First-principles data

We ran ωB97M-V/C-PCM//B3LYP-D4 on the aqueous cleavage of the Si-O bond of SiF-O at a corner of the cage Si4O6, whose other corners bear H (a cluster model of SiO2) by F⁻ (1 M etchant, 3 more waters treated explicitly, associative channel) (remark: this method missed its lab check) and found that its Gibbs energy barrier at 25 °C (largest rise from the reactants or any minimum reached first) is 40.1 kJ/mol and its log10 of the Eyring rate per bond in s⁻¹ (25 °C, 1 mol/L of etchant) is 5.8.
When the scission by HF(aq) with H₃PO₄(aq) of the Si–N bond in the Si(NH₂)₃-NHSiH₃ cluster model of SiN_x (3 extra explicit H2O, [preassociated etchant] = 1 M, associative mechanism) is calculated with LC-ωPBE-D3(BJ)/SMD//B3LYP-D4 (remark: this method missed its lab check; probably overstates the barrier, as another protonated group would leave first; a deeper minimum may come first, from which it would be higher; ωB97M-V's Si-N barriers are far below those from measured etch rates), the Gibbs energy barrier at 25 °C (largest rise from the reactants or any minimum reached first) is 49.6 kJ/mol and the log10 of the Eyring rate per bond in s⁻¹ (25 °C, 1 mol/L of preassociated etchant) is 4.1.